First-principles data

[vdW-DF] MgRh2Ni (space group I-4m2, no. 119), (100) facet, slab thickness = 7.5 Å (remark: doubtful: it includes the strain energy of another functional's geometry): surface formation energy = 1.69 J m⁻²
[HSEsol] magnesium cyanamide (MgCN2) (space group P63/mmc, no. 194), (11-20) facet, slab thickness = 4.9 Å: calculated smallest valence-to-conduction band gap at the same k-point = 4.026 eV
[GGA-PBEsol] AuAsO3 (space group C2/m, no. 12): lowest zone-center optical phonon frequency (negative if imaginary) = 88.21 cm-1
[HSEsol] Nb3Ni (space group Pm-3n, no. 223), neutral vacancy on the Ni sublattice, 32 atoms per supercell: mean density of states in a window of roughly ±0.4 eV centred on EF = 0.831 states/eV per atom
[vdW-DF] Fe5Co3PdNi (space group P4mm, no. 99), (110) facet, slab thickness = 5.7 Å: mean density of states in a window of roughly ±0.2 eV centred on EF = 0.788 states/eV per atom, spin polarization near EF = -65.97 %, largest single-site spin moment (m_max) = 2.977 Bohr magnetons
[HSE] Nb6NiCu (space group I4/mmm, no. 139), (100) facet, slab thickness = 6.9 Å: vacuum work function = 4.40 eV
[r²SCAN] SiO2 (space group P1), neutral Fe interstitial, 48-atom cell, O-rich: defect formation enthalpy ΔHf = 4.44 eV
[GGA-PBEsol] ZrTiAg, (100) thin film, thickness ≈ 9 Å, Hg substituted for the outermost Ag: spin polarization near EF = 9.17 %
[GGA-PBEsol] Mg2GeSiAs4 (space group I-4, no. 82): C33 = 67.12 GPa, C44 = 38.57 GPa, maximum zone-centre vibrational frequency of the computational cell = 381.4 cm-1, ν (Hill average) = 0.310, longitudinal sound velocity vl (polycrystalline) = 4.926 km/s, vt (polycrystal) = 2.584 km/s
[HSE] YRu4Sn6 (space group I-42m, no. 121), (001) facet, slab thickness = 4.9 Å (remark: doubtful: it includes the strain energy of another functional's geometry): surface formation energy = 1.58 J m⁻²
[PET-OMat-S (machine-learned potential)] LiScTi2O6 (space group R3, no. 146), Hf at the Ti position (6-fold site), 1 out of 8: substitutional energy = -1.37 eV
[r²SCAN] WPt2Ni (space group I4/mmm, no. 139), (100) facet, slab thickness = 7.6 Å: surface formation energy = 2.61 J m⁻²